Simulation summary

crystal & space group & theory & remark & result \\
\hline
MgSb2O6 & C2/m & r2SCAN+D3(BJ) & - & hole mass (harmonic mean over directions) 3.726 m_e \\
GaPOTeSe2 & P1 & r2SCAN meta-GGA & - & hole mass (harmonic mean over directions) 1.054 m_e \\
ZrPt3S4Se4 & P3m1 & r2SCAN+D3(BJ) & - & hole mass (harmonic mean over directions) 1.027 m_e; highest zone-centre vibration of the computed cell 340.9 cm⁻¹ \\
RbBa2TaO5 & Immm & mBEEF & doubtful & hole mass (harmonic mean over directions) 4.095 m_e \\
MgZnK2F6 & Fm-3m & r2SCAN meta-GGA & doubtful & hole mass (harmonic mean over directions) 4.832 m_e \\
Cs4BiAsSb4 & Fmm2 & DFT (PBEsol) & doubtful: the gap is so narrow that the bands may be inverted & hole mass (harmonic mean over directions) 0.386 m_e \\
CsHSe & R3m & r2SCAN meta-GGA & - & hole mass (harmonic mean over directions) 0.997 m_e; shear modulus (Hill average) 3.84 GPa; Young's modulus (Hill average) 10.19 GPa; elastic constant C11 20.67 GPa; elastic constant C12 9.60 GPa \\
Sr2LaFeO6 & Fm-3m & DFT (PBEsol) & not the ground state; doubtful & hole mass (harmonic mean over directions) 1.791 m_e \\
LiBiTi2O6 & Pmm2 & DFT (PBEsol) & doubtful & hole mass (harmonic mean over directions) 1.766 m_e \\
NiAgC4N4 & Cmcm & r2SCAN+D3(BJ) & doubtful & hole mass (harmonic mean over directions) 2.861 m_e \\
Cs2PtCl2Br2 & Pmm2 & HISS & doubtful & hole mass (harmonic mean over directions) 3.805 m_e \\
CsNaAsH & P3m1 & r2SCAN meta-GGA & - & hole mass (harmonic mean over directions) 1.323 m_e \\
Tl2PdF3Br & Amm2 & DFT (PBEsol) & - & hole mass (harmonic mean over directions) 0.917 m_e; shear modulus (Hill average) 8.13 GPa; Young's modulus (Hill average) 21.69 GPa; highest zone-centre vibration of the computed cell 498.4 cm⁻¹; Poisson's ratio (Hill average) 0.334; longitudinal speed of sound in a polycrystal 2.146 km/s \\
LuAg2GaS4 & I-4 & r2SCAN+D3(BJ)-ATM & - & hole mass (harmonic mean over directions) 2.121 m_e \\
BaSrCa2Ge2 & Pmn21 & TPSS & - & hole mass (harmonic mean over directions) 0.427 m_e \\
Ga2SnS & I-42d & HSEsol+SOC & - & hole mass (harmonic mean over directions) 0.675 m_e \\
Mg3HgS2Se2 & Pmm2 & r2SCAN meta-GGA & doubtful & hole mass (harmonic mean over directions) 0.798 m_e \\
Y2InCu3O6 & C2/m & SOGGA & doubtful & hole mass (harmonic mean over directions) 2.647 m_e \\
Sc4In2GaN7 & R3m & r2SCAN meta-GGA & - & hole mass (harmonic mean over directions) 0.478 m_e \\
K2BaTa2O7 & I4/mmm & DFT (PBEsol) & - & hole mass (harmonic mean over directions) 1.653 m_e; shear modulus (Hill average) 60.01 GPa; Young's modulus (Hill average) 151.7 GPa; elastic constant C11 296.5 GPa; elastic constant C12 56.60 GPa \\
BeAg2SnTe3Se & P1 & DFT (PBEsol) & doubtful: the gap is so narrow that the bands may be inverted & hole mass (harmonic mean over directions) 0.166 m_e \\
LuInSi2O7 & C2 & DFT-LDA & - & hole mass (harmonic mean over directions) 2.876 m_e; shear modulus (Hill average) 63.99 GPa; Young's modulus (Hill average) 169.8 GPa; highest zone-centre vibration of the computed cell 1111 cm⁻¹; energy of mixing from In2Si2O7 and Lu2Si2O7 in the C2/m structure 5.902 meV/atom; Poisson's ratio (Hill average) 0.326 \\
NiNbVO6 & P1 & r2SCAN meta-GGA & doubtful & hole mass (harmonic mean over directions) 1.562 m_e \\
HfPtO4 & I41md & mBJ & - & hole mass (harmonic mean over directions) 2.122 m_e \\
CsRb3H4Se4 & P1 & DFT (PBEsol) & - & hole mass (harmonic mean over directions) 0.815 m_e; highest zone-centre vibration of the computed cell 2280 cm⁻¹; energy of mixing from CsHSe and RbHSe in the P-1 structure 3.519 meV/atom \\
YAlI4 & C2/m & r2SCAN+rVV10 & - & hole mass (harmonic mean over directions) 0.408 m_e \\
Sb2S2Te & R3m & LAK & doubtful & hole mass (harmonic mean over directions) 1.041 m_e \\
AuAgF6 & R-3 & HISS & doubtful & hole mass (harmonic mean over directions) 1.499 m_e \\
TeSeO4 & C2221 & r2SCAN meta-GGA & - & hole mass (harmonic mean over directions) 2.251 m_e; highest zone-centre vibration of the computed cell 815.2 cm⁻¹ \\
Pb4Mg2S3Se3 & C2/m & WC & - & hole mass (harmonic mean over directions) 0.241 m_e \\
HgTl2SnBr4 & C2/m & r2SCAN meta-GGA & doubtful & hole mass (harmonic mean over directions) 0.469 m_e \\
CaAlGaPo4 & I222 & r2SCAN meta-GGA & - & hole mass (harmonic mean over directions) 0.188 m_e \\